Computed values

| Crystal | System | Functional | Remark | Formation energy referenced to gas-phase CH4, H2O and H2 [eV] |
|---|---|---|---|---|
| CH2CH2OH on Ir(111) + 2.5 Me-amd/nm² precoverage | 1.61 nm² cell, Me-amd: N,N'-dimethylacetamidinate | optB88-vdW//rev-vdW-DF2 | the same calculation in rev-vdW-DF2 missed its lab check on clean surfaces | 1.43 |